Simulation summary

W replacing Pt (4-fold site) in Pt₂Si in P31m (on 1 of 18 sublattice sites) was studied in MS-PBEl (remark: doubtful: it includes the strain energy of another functional's geometry), where its ΔE_sub equals 2.63 eV.

Within HSE06, a Sc₃Pd₂Al₃Si(10-10) slab in P-62m (18.4 Å thick layer) is found to have a calculated energy gap of 0.00 eV.

Within PET-OMat-S (machine-learned potential), Mg replacing Bi (site 1 of 3) in HfZr₃Bi₄ in Pmmn (on 1 of 16 sublattice sites) is found to have a ΔE_sub of 0.87 eV.

SrScAgTe₃ in P2₁/m was studied in r2SCAN-L, where its calculated energy gap equals 0.63 eV.